First-principles data

B2GP-PLYP-D3(BJ)//ωB97X-D3(BJ) predicts that the gas-phase dissociative electron attachment e⁻ + Pt(CO)3(SMe2) → Pt(CO)3⁻ + Me2S (remark: not checked against measurements) has a thermochemical threshold at 0 K of -0.69 eV.

PBEsol on HSE06 geometries predicts that Sn incorporated on the Hf sublattice in HfSiO4 (I4_1/amd) (charge +1, spin 1/2, about C1 symmetry, nucleus: Sn with 7 O at 2.04 to 2.22 Å, part of the defect, 2.81 Å from the atom with the most spin) (remark: the isotropic part lacks core polarization) has a ¹¹⁹Sn isotropic hyperfine parameter of 21.8 MHz and an anisotropic ¹¹⁹Sn hyperfine coupling constant b (A∥ = a + 2b) of 1.29 MHz.

DFT (r2SCAN) gives an O atom (bonded to 1 In and 2 Ga; 2.39 Å from the defect) at an O vacancy (charge 0; the missing O was bonded to 1 In and 2 Ga; nearest metals Ga at 1.5 Å, In at 1.8 Å, Ga at 2.3 Å, Ga at 3.2 Å and Ga at 3.4 Å) in a-In-Ga-O (cation ratio In:Ga = 1:5) (remark: not checked against measurements; a learned potential made the glass; with the core hole its sign may differ) an initial-state O 1s core-level binding energy shift relative to the O average in the defect-free film of 0.25 eV and an initial-state O 1s core-level binding energy shift relative to the same atom in the defect-free structure of 0.48 eV.

r2SCAN+rVV10 gives a 5-atom Mo cluster on bare monoclinic ZrO2(-111) (lowest heaped or upright form) a d_min(Mo-Mo) in the cluster of 2.25 angstrom, a shortest distance to a surface O atom of 2.09 angstrom, a net Bader charge of the cluster of 0.98 e, a net Hirshfeld spin moment of the cluster of 0.1 Bohr magnetons and an adhesion energy of the cluster to the support, without cluster relaxation energy (positive = attractive) of 7.95 eV.

RPBE on r2SCAN geometries gives W-site Ge in amorphous W2C (site average) (remark: not checked against measurements; a learned potential made the glass; only 2 sites gave a value; sites were chosen for an easy hop of the host's atom) a migration barrier into a neighboring W vacancy of 0.52 eV.

DFT (r2SCAN) gives an O atom (bonded to 2 Ga and 1 Zn; 2.79 Å from the defect) at interstitial H (charge -1; as H on metal; nearest metals Ga at 1.5 Å, Zn at 2.2 Å, Ga at 2.7 Å, Ga at 3.2 Å and Zn at 3.7 Å) in amorphous Ga-Zn oxide (Ga:Zn = 2:1) (remark: not checked against measurements; a learned potential made the glass; usually not the lowest form at this charge; without the cell's charged background, about 0.2 eV higher per unit of positive charge; with the core hole its sign may differ) an initial-state O 1s core-level binding energy shift relative to the O average in the defect-free film of 0.11 eV and an initial-state O 1s core-level binding energy shift relative to the same atom in the defect-free structure of -0.24 eV.

ωB97M-V/SMD//B3LYP-D4 with no outer waters gives [Ti(H2O)6]^3+ + H3SiO4^- <=> [Ti(H3SiO4)(H2O)5]^2+ + H2O (aqueous) (ligand, in any protonation state: silicate) (remark: this method missed its lab check; the method's mean absolute error on like measurements is 9.3 log units) a log10 of the association constant at 25 °C of 22.5 and a standard molar Gibbs energy of reaction at 25 °C of -128.3 kJ mol⁻¹.

DFT (r2SCAN) gives a Ga atom (neighbours O at 1.86, 1.92, 2.11 and 2.25 Å; H at 1.53 Å; nearest metal Ga at 2.85 Å; 1.53 Å from the defect) at an O vacancy holding two H (charge 0; as two H on metals; the missing O was bonded to 2 In and 1 Ga; nearest metals Ga at 1.9 Å, Ga at 2.7 Å, In at 2.9 Å, Ga at 3.2 Å and In at 3.3 Å) in a-In-Ga-O (cation ratio In:Ga = 1:2) (remark: such values missed their lab check; a learned potential made the glass) a gallium-71 quadrupolar coupling C_Q of -42.9 MHz and an electric-field-gradient (EFG) asymmetry η of 0.49.